Task: estimate the transition-state theory on rev-vdW-DF2//r2SCAN+rVV10 result for H2O adsorbed on a full inhibitor layer of CF3COOH (bound by CF3COOH + OH* → C2O2F3* + H2O; 4.2 per nm²) on amorphous HfO₂ with 6.7 OH per 100 Å² of surface (supercell area of 1.19 nm²) (remark: r2SCAN+rVV10 missed its lab check on layers' densities and losses; one patch of a glass that a learned potential made).
Answer: Arrhenius activation energy of molecular desorption (250 °C) 0.99 eV, log10 of the rate constant of molecular desorption in s⁻¹ (150 °C) 4.8, log10 of the rate constant of molecular desorption in s⁻¹ (250 °C) 7.0, log10 of the rate constant of molecular desorption in s⁻¹ (350 °C) 8.6 and log10 of the rate constant of molecular desorption in s⁻¹ (450 °C) 9.7